First-principles data

When K substituting for Ba in BaMg2AuAg [I4mm] (1 in 5) is calculated with HSE, the density of states N(E) averaged over approximately EF ± 0.4 eV is 0.437 states/eV per atom.
When a Br-on-S substitution (Br_S) (site 2 of 2) in AgY4SeS2 [P2/m] (1 out of 8) is calculated with DFT-LDA, the density of states N(E) averaged over approximately EF ± 0.4 eV is 0.551 states/eV per atom.
When a neutral Ti vacancy (Vac_Ti) in VTi2Zr2C5 [R-3m] (40-atom supercell) is calculated with r²SCAN, the density of states N(E) averaged over approximately EF ± 0.4 eV is 0.268 states/eV per atom.
When a Li-on-In substitution (Li_In) in B1 indium monoselenide (1 out of 16) is calculated with HSE, the density of states N(E) averaged over approximately EF ± 0.4 eV is 0.352 states/eV per atom.
When Cu substituting for Mo in Mo2C [P-31m] (1 in 18) is calculated with GGA-PBEsol, the density of states N(E) averaged over approximately EF ± 0.4 eV is 0.577 states/eV per atom.
When a neutral Cu-on-Se antisite (Cu_Se) (next to 2 Cu and 2 Pd) in Cu2PdSe4 [Imma] (28-atom supercell) is calculated with HLE17, the density of states N(E) averaged over approximately EF ± 0.4 eV is 0.655 states/eV per atom.
When the neutral O interstitial (O_i) in Ru2Mg2P [C2/m] (30-atom supercell) is calculated with SG4, the density of states N(E) averaged over approximately EF ± 0.4 eV is 0.422 states/eV per atom.
When a Lu-on-Sc substitution (Lu_Sc) in AlMn3Sc2 [R-3m] (1 out of 8) is calculated with r²SCAN, the density of states N(E) averaged over approximately EF ± 0.4 eV is 0.847 states/eV per atom.
We ran HSE on Ni substituting for Cu (3-fold site) in Ba3Cu4Sb4 [P-1] (1 in 12) and found that its density of states N(E) averaged over approximately EF ± 0.4 eV is 0.143 states/eV per atom.
We ran N12 on a neutral Cu vacancy (V_Cu) (site 1 of 4) in In3Cu8Mg [P3m1] (36-atom supercell) and found that its density of states N(E) averaged over approximately EF ± 0.4 eV is 0.287 states/eV per atom.
We ran WC on a Zr-on-Y substitution (Zr_Y) in AuYSi [P6_3mc] (1 out of 8) and found that its density of states N(E) averaged over approximately EF ± 0.4 eV is 0.465 states/eV per atom.
We ran OFR2 on Sn3CaBa4O12 [Im-3m] and found that its density of states N(E) averaged over approximately EF ± 0.4 eV is 0.729 states/eV per atom.
When an Ir-on-vanadium substitution (Ir_V) in A15 PdV3 (1 out of 24) is calculated with r²SCAN+SOC, the density of states N(E) averaged over approximately EF ± 0.4 eV is 1.208 states/eV per atom.
We ran HSE on an Ag-on-Ge substitution (Ag_Ge) in L12 Fe3Ge (doped with 12.5% silver) and found that its density of states N(E) averaged over approximately EF ± 0.4 eV is 0.444 states/eV per atom, its spin polarization near EF is -45.55 %, its total spin moment ms of the cell is 69 μB and its max. atomic spin moment ms is 3.078 μB.
When HgSn2Pb3Te6 [Pm] is calculated with GGA-PBEsol (remark: doubtful: the average over energy may be far from the value at the Fermi level itself, and can even change the other way), the density of states N(E) averaged over approximately EF ± 0.4 eV is 0.249 states/eV per atom.
We ran r²SCAN+D3(BJ) on GaAg3Y4 [R-3m] and found that its density of states N(E) averaged over approximately EF ± 0.4 eV is 0.705 states/eV per atom.
We ran rVV10 on a neutral Al vacancy (V_Al) (5-fold site) in Al6PtSr [P4/mmm] (32-atom supercell) and found that its density of states N(E) averaged over approximately EF ± 0.4 eV is 0.333 states/eV per atom.
We ran r²SCAN on C substituting for N (next to 3 In and 3 Nb) in In2TaNbN4 [P-6m2] (6.25% C) and found that its density of states N(E) averaged over approximately EF ± 0.4 eV is 0.162 states/eV per atom.
When TaCo4Ag [F-43m] is calculated with HSE, the density of states N(E) averaged over approximately EF ± 0.4 eV is 0.499 states/eV per atom, the spin polarization near EF is -39.27 % and the max. atomic spin moment ms is 1.907 μB.
When FeCo2Ni2 [Cm] is calculated with GGA-PBEsol, the density of states N(E) averaged over approximately EF ± 0.4 eV is 1.240 states/eV per atom, the spin polarization near EF is -49.76 % and the max. atomic spin moment ms is 2.302 μB.
We ran GGA-PBEsol on an Ag-on-Mg substitution (Ag_Mg) in AuSc2Mg [P4/mmm] (doped with 25% silver) and found that its density of states N(E) averaged over approximately EF ± 0.4 eV is 0.786 states/eV per atom.
We ran r²SCAN+D3(BJ)-ATM on the (100) surface of In3Ir [Pnma] (11.2 Å slab) and found that its density of states N(E) averaged over approximately EF ± 0.4 eV is 0.446 states/eV per atom.
When V2O3 (R-3c) is measured, the ordered moment is 1.2 μB (for V). When rhombohedral vanadium sesquioxide is calculated with TM, the density of states N(E) averaged over approximately EF ± 0.4 eV is 0.585 states/eV per atom, the spin polarization near EF is 75.28 % and the max. atomic spin moment ms is 1.857 μB.
When a neutral S vacancy (3-fold site) in Ta4AlS8 [I-4m2] (26-atom cell) is calculated with r²SCAN+SOC, the density of states N(E) averaged over approximately EF ± 0.4 eV is 0.318 states/eV per atom.
When a Mn-on-Fe substitution (Mn_Fe) (next to 4 Fe and 4 Ni) in NiPtCo2Fe6 [P4mm] (doped with 16.7% manganese) is calculated with DFT-LDA, the density of states N(E) averaged over approximately EF ± 0.4 eV is 1.240 states/eV per atom, the spin polarization near EF is -21.50 %, the total spin moment ms of the cell is 17.04 μB and the max. atomic spin moment ms is 2.591 μB.
We ran HSE on Ba2IrO6 [Fm-3m] and found that its density of states N(E) averaged over approximately EF ± 0.4 eV is 0.530 states/eV per atom.
When a Ru-on-Ga substitution (Ru_Ga) in L12 GaFe3 (1 out of 8) is calculated with r²SCAN, the density of states N(E) averaged over approximately EF ± 0.4 eV is 0.612 states/eV per atom, the spin polarization near EF is -40.41 %, the total spin moment ms of the cell is 61.27 μB and the max. atomic spin moment ms is 2.705 μB.
We ran HSE12s on ScAsTe [P4/nmm] and found that its density of states N(E) averaged over approximately EF ± 0.4 eV is 0.260 states/eV per atom.
When AuAgPt8 [P2/m] is calculated with HISS, the density of states N(E) averaged over approximately EF ± 0.4 eV is 0.784 states/eV per atom and the mixing energy relative to Pt4Ag and Pt4Au in the R-3m structure is -5.531 meV per atom.
We ran GGA-PBEsol on Pt substituting for Ge in Heusler FeCo2Ge [Fm-3m] (12.5% Pt) and found that its density of states N(E) averaged over approximately EF ± 0.4 eV is 0.923 states/eV per atom, its spin polarization near EF is -55.58 %, its total spin moment ms of the cell is 42.63 μB and its max. atomic spin moment ms is 2.832 μB.
We ran HSE on Ag7Pd3 [P-1] and found that its density of states N(E) averaged over approximately EF ± 0.4 eV is 0.223 states/eV per atom.
When Sn3HfTe4 [I4mm] is calculated with rVV10, the density of states N(E) averaged over approximately EF ± 0.4 eV is 0.822 states/eV per atom and the frequency of the highest optical mode at Γ in the computed cell is 134.3 cm⁻¹.